Calculated properties

tetragonal Y2IrSi2 (space group P4/mbm) / PET-OMAD-S (machine-learned potential) (remark: doubtful: the cell is unstable against strain in DFT) / C11 106.4 GPa / C12 214.2 GPa / C13 68.38 GPa / C33 211.1 GPa / C44 88.26 GPa